ωB97X-D3(BJ) gives gaseous IrO2H2 (name: dihydridodioxoiridium) a Ir-O distance (center to ligand) of 1.708 Å, a Ir-H distance (center to ligand) of 1.565 Å, a H-Ir-H angle of 86 degrees, a H-Ir-O angle of 108 degrees and a O-Ir-O angle of 131 degrees.
ωB97X-D3(BJ) predicts that gaseous Ir(OH)2 (name: dihydroxoiridium) (remark: a ground state's spin is unsure) has a Ir-O distance (center to ligand) of 1.827 Å and a O-Ir-O angle of 179 degrees.
PBE0-D3(BJ) gives gaseous Ir(OAc)3 a Ir-O distance (centre to ligand) of 2.060 Å, an intrinsic atomic orbital charge on the central Ir of 1.18 e and a Bader charge on the central Ir of 1.48 e.
PBE0-D3(BJ) gives gaseous Ir(tfac)3 (tfac: trifluoroacetylacetonato) a Ir-O distance (centre to ligand) of 1.998 Å, an intrinsic atomic orbital charge on the central Ir of 1.29 e and a Bader charge on the central Ir of 1.68 e.